Q: What does CCSD(T)//ωB97X-D3(BJ) give for the electron-induced dipolar dissociation of gaseous TaO(NH2)3 into TaO(NH2)2⁺ and NH2⁻ (remark: not checked against measurements)?
A: The 0 K thermochemical limit for the reaction is 10.79 eV.

Task: estimate the LAK on r2SCAN geometries result for an O atom (bonded to 2 In and 1 Ga at 1.90 to 2.09 Å) in amorphous In-Ga-Zn oxide (In:Ga:Zn = 3:1:2) (defect-free, quenched sample 6) (remark: such values missed their lab check; a learned potential made the glass).
Answer: ¹⁷O quadrupolar coupling constant C_Q 3.70 MHz

Task: estimate the LDA on r2SCAN+rVV10 geometries result for a wurtzite AlN(0001) capacitor with short-circuited W(110) electrodes (single-domain film of 6 cation layers, sharp interfaces, bcc W electrodes strained to the film lattice) (remark: not checked against measurements; the film is so thin that its interfaces distort its middle).
Answer: through-thickness electric field in the film (positive along P, negative against it) 6.6 MV/cm

Task: estimate the ωB97M-V/C-PCM//B3LYP-D4 result for aqueous Zr–N bond cleavage by H2O2 (O–O bond intact) in the ZrF3-NHZr(OH)3 cluster model of an oxidized zirconium nitride surface (microsolvated by 3 extra waters, 1 mol/L etchant, metal binds the entering ligand first) (remark: this method missed its lab check; the metal has fewer neighbors than in many solids, so may react far more easily than its film; the metal may hold too few waters; ωB97M-V's barriers on metals are below measured ones; forms with a further bridge, which can be much lower, were left out).
Answer: Gibbs free energy of activation ΔG‡ at 25 °C for the greatest climb from the reactants or any previously reached minimum 53.9 kJ/mol and base-10 logarithm of the per-bond Eyring rate in s⁻¹ at 25 °C and an etchant concentration of 1 mol L⁻¹ 3.4

Task: estimate the DFT (LDA) result for Ti-substituted BaTiO3 perovskite (1 Ti replacing Ba, 1 Ba vacancy, 8-f.u. cell) (unstressed, most stable arrangement identified, Pm space group, pseudo-cubic notation with a ≤ b ≤ c) (remark: not checked against measurements; the cell is polar, so this may be a frozen ferroelectric's response; includes local shifts around the defects).
Answer: ionic polarisation using formal charges 54.9 μC/cm2

Task: estimate the rev-vdW-DF2 result for Se vacancy in freestanding monolayer InSe (remark: such values missed their lab check).
Answer: double donor level (+2/+1) above E_v -0.40 eV, double donor level (+2/+1) below E_c 1.86 eV, (+2/+1) transition level referenced to vacuum -6.56 eV, donor level (+1/0) above E_v 0.01 eV, donor level (+1/0) below E_c 1.45 eV and (+1/0) transition level referenced to vacuum -6.15 eV

Task: estimate the RPBE//rev-vdW-DF2 result for COH* dissociation into OH* and C* on the Al/Ir-terminated IrAl(110) surface.
Answer: forward activation barrier from the adsorbed reactant 1.08 eV

Q: What does harmonic transition-state theory on rev-vdW-DF2 give for the dissociation of SiH2Br* into SiH2* and Br* on Si-terminated hexagonal MoSi2(10-11) (remark: this method missed its lab check on barriers; the surface itself rearranges)?
A: The base-10 logarithm of the per-site reverse rate constant in s⁻¹ at 300 °C and unit coverages is 6.2.

Task: estimate the rev-vdW-DF2 result for the reaction AlHF2* → AlF2* + H* on Mo(110) (remark: this method puts whole depositions too far uphill; a bond is so stretched that an adsorbate may be little more than its pieces).
Answer: reaction energy E_rxn, non-interacting separate adsorbates -0.01 eV

Task: estimate the HISS result for an O vacancy with added F near the interface of orthorhombic Hf0.5Zr0.5O2(100) on amorphous SiO2 (0.3 Å from interface 1, on the orthorhombic Hf0.5Zr0.5O2 side) (remark: one site in one model; one charge is only metastable; the same calculation in HSE06 missed its lab check).
Answer: (+1/0) charge transition level above the VBM of orthorhombic Hf0.5Zr0.5O2 6.66 eV, (+1/-1) charge transition level above the VBM of orthorhombic Hf0.5Zr0.5O2 6.58 eV and (0/-1) charge transition level above the VBM of orthorhombic Hf0.5Zr0.5O2 6.49 eV

Task: estimate the DFT-PBEsol result for layered hexagonal (held flat) Al0.67Sc0.33N with O on 12.5% of anion sites and compensating vacancies on 4.17% of cation sites (zero pressure, one Al30Sc16N42O6 SQS) (remark: not checked against measurements).
Answer: unit-cell edge length a 3.434 angstrom and lattice constant c 4.262 angstrom

Q: What does DFT-HSE06 give for oxygen vacancy near the a-Al2O3/a-In3GaZn2O8 interface (2.2 Å into the amorphous Al2O3 from interface 1, total charge +2, reaction: H in the O vacancy + H on a nearby anion → the vacancy + H2) (remark: one path at one site in one model; the reactants have a lower arrangement; not checked against measurements)?
A: The E_a,fwd is 0.93 eV and the reaction energy (negative = exothermic) is 0.74 eV.

Q: What does r2SCAN+rVV10 give for Se on Ga's site in free-standing monolayer GaSe?
A: The most stable charge state for E_F at midgap is -1 e.

Task: estimate the DFT-r2SCAN result for the asymmetric Σ3 [1-10] tilt grain boundary with (22-1)/(001) boundary planes in fcc Ag (remark: this method missed its lab check).
Answer: grain boundary energy 0.368 J/m² and ΔV/A 0.22 angstrom

Task: estimate the r2SCAN with semicore states result for an O atom (bonded to 1 In, 1 Ga and 1 Zn at 1.83 to 2.10 Å) in a-InGaZnO4 at a low density of 5.53 g/cm³ (pristine, quenched model 6) (remark: such values missed their lab check; a learned potential made the glass).
Answer: ¹⁷O quadrupolar coupling constant C_Q 5.13 MHz

Task: estimate the ωB97X-D3(BJ) result for gaseous SiH(NH2)2 (name: diamidohydridosilicon).
Answer: zero point energy (ZPE) 1.627 eV, smallest harmonic wavenumber 188 1/cm and highest normal-mode frequency (harmonic) 3724 1/cm

Task: estimate the PBE0-D3(BJ)/SMD//B3LYP-D4 with no outer waters and a literature proton hydration energy result for the acid dissociation [Sn(OH)4(H2O)2] ⇌ [Sn(OH)5(H2O)]⁻ + H⁺ in water (remark: the same calculation in ωB97M-V/SMD missed its lab check; the method's mean absolute error on like measurements is 4.1 log units).
Answer: pK_a at 25 °C 7.4

Q: What does rev-vdW-DF2 give for the adsorbate reaction SiCl* + H* ⟶ HCl* + Si* on the (111) surface of rhodium (remark: this method missed its lab check; only an estimate, as no saddle converged)?
A: The ΔE‡ from the separately adsorbed reactants is 1.63 eV.

Q: What does r2SCAN+rVV10 give for a polar o-phase (Pca21) ZrO2 (011) film with 8 layers of metal ions and vacuum on both sides (P ∥ c, 1 HF(ads) per face, 38 Å² cell) (remark: not checked against measurements; it may have no barrier to the lower form; sensitive to the arrangement of H; only metastable)?
A: The E_vac(P+ face) − E_vac(P− face) is -1.79 eV.

Task: estimate the transition-state theory on ωB97M-V//PBE0-D3(BJ) result for the gas-phase reaction PH2(OEt) → PH + EtOH (remark: not checked against measurements; the products need a change of spin).
Answer: log10 of the high-pressure-limit rate constant in s⁻¹ at 200 °C -16.0, log10 of the high-pressure-limit rate constant in s⁻¹ at 300 °C -10.7 and log10 of the high-pressure-limit rate constant in s⁻¹ at 400 °C -7.1

Q: What does r2SCAN ΔSCF on HSE06 geometries give for a Si atom (bonded to 4 O at 1.58 to 1.63 Å; 3.4 Å from the defect's centre; 1.5 Å into the amorphous SiO2 from the interface) at Ti on Hf's site (charge 0; 0.4 Å into the amorphous HfO2 from the interface) in a stack of amorphous HfO2 on an amorphous SiO2 substrate (remark: atoms' shifts narrowly missed their lab check; one small model of the interface; the frozen core made Si's shifts 12% too large in test molecules)?
A: The Si 2p BE shift (reference: mean peak position inside the amorphous SiO2, defect absent) is -0.44 eV.

Q: What does RPBE give for RuAl(110)/TiN(111) CSL heterointerface (Ti-terminated TiN) with interstitial H (1 solute per 1.64 nm², 13:21 surface unit cell match, twist angle 11.3°, TiN strain 1.7% and -1.2%) (remark: the same calculation in r2SCAN missed its lab check; an idealized interface, with no sites tried inside the TiN; the conductor would break within itself first)?
A: The change in Griffith work of interfacial separation per solute atom (Rice-Wang, negative if embrittling), solute on the TiN fracture surface is -1.03 eV.

Q: What does DD-PBE0 give for N on O's site in amorphous In-Ga-Zn oxide (In:Ga:Zn = 1:1:2) (at an O site originally bonded to Ga at 1.86 Å, Ga at 1.88 Å, Zn at 1.99 Å) (remark: a learned potential made the glass; not checked against measurements, and a related check on crystals missed; one site in one model)?
A: The reaction energy for filling the oxygen vacancy with ½N2 (charge state 0 → -1, Fermi level at the CBM, negative if favorable) is -0.42 eV and the reaction energy for filling the oxygen vacancy with ½N2 (charge state +2 → -1, Fermi level at the CBM, negative if favorable) is -1.95 eV.

Task: estimate the G0W0@r2SCAN + r2SCAN relaxation energies result for Sc substituting for Si in β-Si3N4 (remark: less sure for a partly filled d or f shell; a charge may not be stable; the carriers may be the host's own; the host's gap may be too narrow; not converged with the cell's size; not checked against measurements).
Answer: double acceptor level (-1/-2) above E_v 6.39 eV

Task: estimate the harmonic transition-state theory on rev-vdW-DF2 result for the reaction Co(EtCp)* + H* → Co* + EtCpH* on Al/Co-terminated CoAl(110) (EtCpH: 1-ethylcyclopentadiene) (remark: this method missed its lab check on barriers; the saddle is only one stage's, and another may be higher; DFT didn't follow the whole path).
Answer: log10 of the forward rate constant in s⁻¹ at 200 °C, per site at unit coverages -10.6, log10 of the forward rate constant in s⁻¹ at 300 °C, per site at unit coverages -6.8 and log10 of the forward rate constant in s⁻¹ at 400 °C, per site at unit coverages -4.2

Task: estimate the DFT-r2SCAN result for the substitutional Ag-Cl pair (both on Cu sites) in Cu [Fm-3m] (108-site supercell, 2.82 Å apart, on lattice sites 2.53 Å apart, sharing no host neighbours).
Answer: relaxation volume difference ΔΩ_rel (pair minus sum of isolated defects) 0.2 Å³, greatest distance moved by a host atom 0.15 angstrom, partial charge on silver from Bader analysis -0.12 e, minimum Ag-Cu distance 2.59 angstrom, displacement of Ag from the ideal lattice site 0.00 angstrom and partial charge on chlorine from Bader analysis -0.60 e

Task: estimate the LAK on r2SCAN geometries result for an O atom (bonded to 2 In, 1 Ga and 1 Zn; 3.40 Å from the defect) at an O vacancy holding one H (charge -1; as H on metal; the missing O was bonded to 2 In and 1 Zn; nearest metals Zn at 1.8 Å, In at 2.1 Å, In at 2.3 Å, In at 3.3 Å and In at 3.4 Å) in amorphous In-Ga-Zn-O (In:Ga:Zn = 2:1:3) (remark: such values missed their lab check; a learned potential made the glass; metals trap two of the electrons, and in HSE06 such forms are almost never as stable as charge +1; includes a lasting rearrangement of the glass).
Answer: ¹⁷O quadrupolar coupling constant C_Q 3.83 MHz

Q: What does ωB97M-V/SMD//B3LYP-D4 give for F⁻-induced Si–N bond scission in Si(NH2)2F-NHSiH3 (a cluster representing silicon nitride) in water (no further explicit waters, etchant at 1 mol/L, associative path) (remark: this method missed its lab check; with so few waters the separated reactants lie too high, so the etchant seems too reactive; ωB97M-V's Si-N barriers are far below those from measured etch rates)?
A: The Gibbs free energy of activation ΔG‡ at 25 °C for the greatest climb from the reactants or any previously reached minimum is 127.0 kJ/mol, the base-10 logarithm of the per-bond Eyring rate in s⁻¹ at 25 °C and an etchant concentration of 1 mol L⁻¹ is -9.5 and the per-bond log_10(k_TST/L mol⁻¹ s⁻¹) at 25 °C in the dilute limit is 0.5.

Q: What does r2SCAN+rVV10 with HSE06 band edges give for Ag substituting for In in zinc blende InAs [F-43m] (remark: a further charge may be stable; this method missed its lab check)?
A: The max. stable charge state q is 0.00 e and the lowest stable charge state is -1 e.

Q: What does DFT-r2SCAN give for P substituting for Cu at the (101)[010] symmetric tilt grain boundary in θ-CuAl2 (substituting for Cu 1.5 Å from the boundary plane, one solute atom per 0.92 nm²) (remark: not checked against measurements; a lower structure of the clean boundary exists; the solute relaxes over 1 Å off that site)?
A: The E_seg vs. substitutional solute in bulk CuAl2 (E_seg < 0: segregation favored) is 0.05 eV.

Q: What does PBEsol ΔSCF on HSE06 geometries give for an O atom (bonded to 1 H at 0.97 Å and 2 Hf at 2.08 to 2.10 Å; bonded to the added H; 1.6 Å into the amorphous HfO2 from the SiO2/HfO2 interface nearest the channel's lower face) at interstitial H (charge +1; 1.0 Å into the amorphous HfO2 from the SiO2/HfO2 interface nearest the channel's lower face) in a stack of HfO2 on Si(110) with an interfacial SiO2 layer (remark: atoms' shifts narrowly missed their lab check; one small model of the interface)?
A: The O 1s core-level shift relative to the same atom in the defect-free structure is 2.44 eV, the ΔE_B^initial(O 1s) vs. the same atom without the defect is 1.64 eV and the contribution of final-state screening to the oxygen 1s XPS shift compared with the same atom without the defect is 0.80 eV.

Q: What does RPBE//rev-vdW-DF2 give for the reaction Ti(CH3)* + H* → Ti* + CH4* on Si-terminated TiSi(210) (axes b < c < a) (remark: the saddle is only one stage's, and another may be higher; DFT didn't follow the whole path)?
A: The ΔE‡ from the separately adsorbed reactants is 0.33 eV.